Q: What does PET-OMAD-S (machine-learned potential) give for a neutral Ge vacancy defect (Vac_{Ge}) (site 3 of 3) in Si₂CGe (Pmm2) (48-atom simulation cell, with respect to the elemental phases)?
A: The ΔEf is 0.01 eV.

Task: estimate the DFT-HSE06 result for a neutral Ga vacancy defect (Vac_{Ga}) (site 1 of 3) in Y₂CoNi₃Ga₄ (P-4m2) (30-atom simulation cell, with respect to the elemental phases) (remark: doubtful: it includes the strain energy of another functional's geometry).
Answer: ΔEf 1.85 eV

Q: What does MACE-MPA-0 (machine-learned potential) give for a neutral Y vacancy defect (Vac_{Y}) in AuCu3-type YTl₃ (Pm-3m) (32-atom cell, Tl-rich growth conditions)?
A: The ΔEf is 0.88 eV.

Task: estimate the LAK result for a neutral Pd vacancy defect (Vac_{Pd}) (11-fold site) in SrPd₆Sb₄ (P-6m2) (33-atom simulation cell, with respect to the elemental phases) (remark: doubtful: it includes the strain energy of another functional's geometry).
Answer: ΔEf 0.66 eV